{"compound": "Ga dangling bond (backed by three N) with added Cl near the interface of Al2O3 on Al0.25Ga0.75N(0001)", "system": "0.8 Å deep in Al₀.₂₅Ga₀.₇₅N, interface 1, Ga-face (0001) Al₀.₂₅Ga₀.₇₅N/Al₂O₃", "method": "DFT-r2SCAN", "remark": "one site in one model; one charge is only metastable; a lower structure may be missing; the passivant also bonds to other atoms; the same calculation in HSE06 missed its lab check", "transition level above valence band of Al0.25Ga0.75N (+2/0) [eV]": -0.44}
{"compound": "N vacancy near the interface of a Si₃N₄ layer on the polar faces of Al₀.₂₅Ga₀.₇₅N", "system": "amorphous Si₃N₄ on Al₀.₂₅Ga₀.₇₅N(000-1) (N face), interface no. 2, 2.3 Å from the interface into the Si₃N₄, site with 3 Si nearest neighbours", "method": "DFT-r2SCAN", "remark": "one site in one model; a metastable level in HSE06; a nearby site is lower; a lower state of another sort isn't counted; the defect moves or rebonds away from this site; not converged with the cell's size; the same calculation in HSE06 missed its lab check", "transition level above valence band of Al0.25Ga0.75N (0/-1) [eV]": 1.84}